According to r²SCAN, the (As<sub>Si</sub> + F<sub>i</sub>) complex in alpha-quartz silicon dioxide (space group #154) (q = 0) has a Bader charge of one Si atom 3.5 Å from the defect center of 3.23 e, a Bader charge of one O atom 3.5 Å from the defect center of -1.61 e, a Bader charge of one Si atom 3.6 Å from the defect center of 3.24 e, a Bader charge of one Si atom 3.8 Å from the defect center of 3.24 e, a Bader charge of one Si atom 4.0 Å from the defect center of 3.23 e and a Bader charge of one O atom 5.3 Å from the defect center of -1.61 e. At the r²SCAN on r²SCAN+rVV10 geometries level, a surface Si atom (bonded to 3 Si, and to Zr of the adsorbate; 0.2 Å below the adsorbate-free surface's top heavy atom; one of 2 alike) beside intact adsorbed ZrCl4 on bare Si(100), with buckled dimers (p(2×2)) (coverage 0.85 per nm²) (remark: partly dissociated, with a bond stretched by over 18%; at best metastable, as a reacted form is lower) shows a net Bader charge of the silicon atom in the ground state of -0.17 e, a QTAIM charge of Si in the presence of the core hole, including the hole's charge of -1.28 e and a spread of the Si 2p3/2 initial-state shifts across like atoms (highest minus lowest) of 0.05 eV. According to r²SCAN on r²SCAN+rVV10 geometries, a Si atom (in ClHSi; bonded to H and Cl, and to N of the surface) of the adsorbed product of the step N-SiH2Cl* + H → N-SiHCl* + H2 (earlier: SiH2Cl2 binds at N-H and loses Cl as HCl) on (0001)-oriented β-Si<sub>3</sub>N<sub>4</sub> with surface concentrations of 6.0 × 10¹⁴ NH<sub>2</sub>/cm² and 6.0 × 10¹⁴ NH/cm² (0.67 nm⁻² coverage) (remark: the product may have lower forms; less sure, as electrons probably drifted into a level that the hole pulls down) has a QTAIM charge of Si in the presence of the core hole, including the hole's charge of 1.71 e, a μ<sub>spin</sub>(Si) with the core hole of 0.19 Bohr magnetons and an increase in the adsorbate's Bader electron population with the core hole (an overestimate of the charge transfer) of 0.66. According to r²SCAN, the P<sub>C</sub> defect in 4H-silicon carbide (4H phase, q = +1, C lattice site with 4 C–Si distances of 1.89 Å) has a Si Bader charge (mean of 4 atoms, 2.1 Å from defect centre) of 2.67 e, a C Bader charge (mean of 9 atoms, 3.1 Å from defect centre) of -2.73 e, a C Bader charge (mean of 3 atoms, 3.2 Å from defect centre) of -2.72 e and a Bader charge of one Si atom 3.2 Å from the defect center of 2.73 e.